DFT results

| crystal | theory | E<sub>bind</sub> [meV/Å²] | d<sub>interlayer</sub> [Å] | interface dipole [eV] |
|---|---|---|---|---|
| WSe<sub>2</sub>/HfS<sub>3</sub> vdW heterojunction | r²SCAN+rVV10 | 17.7 | 3.46 | -0.00978 |